Within PBEsol0, Ga2AlSb3 in P31m is found to have a calculated width of the largest electronic gap close to E$_{F}$ of 1.504 eV and a calculated energy separation between the highest filled and lowest empty states of 1.504 eV. Within r2SCAN, a neutral O vacancy (3-fold site) in Sc6BiO12 in R-3 (38-atom cell, from the pure elements) is found to have an energy of formation of -0.84 eV. Cu substituting for Ru in RuB2 in Pmmn (1 in 8) was studied in GAM, where its density of states N(E) averaged over approximately E$_{F}$ ± 0.4 eV equals 0.307 states/eV per atom. Within HSE06, Ti3AuC in Pm-3m is found to have a density of states N(E) averaged over approximately E$_{F}$ ± 0.4 eV of 0.316 states/eV per atom. triclinic Ba$_{2}$O$_{6}$SSi$_{2}$Zn in #1 (near configuration) was studied in SG4 (remark: doubtful: it includes the strain energy of another functional's geometry), where its E$_{int}$ of the pair (< 0 for attraction) equals 0.818 eV. Within LDA, $\mathrm{Ga_{Sn}}$ in cubic CsI$_{6}$RbSn in #216 (1 of 4 replaced) is found to have a calculated energy separation between the highest filled and lowest empty states of 0.000 eV. Within vdW-DF, the (110) surface of Sc4ZrRh5 in P4/mmm (9.0 Å film) is found to have an electron work function of 3.49 eV. the trigonal In$_{2}$Sn$_{7}$(10$\bar{1}$0) surface in #162 (9.8 Å thick layer) was studied in vdW-DF-cx, where its calculated band gap equals 0.00 eV. Within SOGGA, a neutral Cu interstitial in ZnIrF6 in R-3 (32-atom cell, from the pure elements) (remark: doubtful: it includes the strain energy of another functional's geometry) is found to have an energy of formation of 0.76 eV. Within PBEsol, Fe2Pd2Ni3Pt3 in P1 is found to have a V/N of 13.0 Å³/atom. Within HSE06, Cl substituting for Al in rhombohedral aluminum germanide (Al₆Ge₅) in R3̄c, #167 (1/24 substitution) is found to have a substitution energy of 0.64 eV. $\mathrm{V_{Rh}}^{×}$ in monoclinic Cu$_{2}$RhZn$_{5}$ in #12 (simulation box of 32 atoms) was studied in PBEsol, where its density of states N(E) averaged over approximately E$_{F}$ ± 0.4 eV equals 0.288 states/eV per atom. The (10-10) surface of Zr3Pt2PdZn3 in P-62m (18.6 Å film) was studied in PBEsol, where its density of states N(E) averaged over approximately E$_{F}$ ± 0.2 eV equals 0.662 states/eV per atom. Within SCAN+rVV10, a neutral P vacancy (next to 2 B) in AlB2P2As in Cmc21 (72-atom cell, from the pure elements) (remark: doubtful: it includes the strain energy of another functional's geometry) is found to have an energy of formation of 2.91 eV. The (11-20) surface of CsMnInCl6 in P312 (9.8 Å film) was studied in PBEsol, where its magnetic moment equals 0.56 μB per atom. $\mathrm{C_{Zn}}$ in ilmenite-type zinc metastannate (1 of 8 replaced) was studied in PBEsol, where its substitution energy equals 4.54 eV.